Simulation summary

Cs2MoF6 [P-3m1]; r2SCAN; onset of strong absorption (10 per μm): 5.154 eV; reflectance at 589 nm: 5.646 %; refractive index at 589 nm: 1.623; extinction coefficient at 589 nm: 0.000; refractive index at 193 nm: 1.504
Zn2Cd2S2SeTe [C2]; GAM; volume: 27 Å³ per atom
Ga2TeSe [P63mc]; vdW-DF2; energy of formation: -0.5 eV per atom
MgBeMn2Te4 [Cm], +4.5% strain along the [010] axis, no transverse cell relaxation; r2SCAN; hole mass (harmonic mean over directions): 0.903 m_e; largest spin moment on one atom: 4.410 μB